DFT results

Ta4AlC3 (P63/mmc), dilute Co solute | DFT (r2SCAN) | enthalpy of solution of Co: 0.51 eV | ΔH$_{sol}$(Co) at saturation: 1.54 eV | Co-induced volume change per dopant atom: -2.0 Å3
Nb$_3$AlC (Cmcm, no. 63), Co at infinite dilution | DFT (r2SCAN) | enthalpy of solution of Co: 0.54 eV | ΔH$_{sol}$(Co) at saturation: 1.32 eV | Co-induced volume change per dopant atom: -3.6 Å3
Mn$_2$FeGe$_5$ (P-4n2, no. 118), Co at infinite dilution | DFT (r2SCAN) | enthalpy of solution of Co: -0.05 eV | ΔH$_{sol}$(Co) at saturation: 0.34 eV | Co-induced volume change per dopant atom: -0.9 Å3
TiNb$_5$C$_6$ (C2/m, no. 12), Co at infinite dilution | DFT (r2SCAN) | enthalpy of solution of Co: 2.39 eV | ΔH$_{sol}$(Co) at saturation: 2.39 eV | Co-induced volume change per dopant atom: -0.6 Å3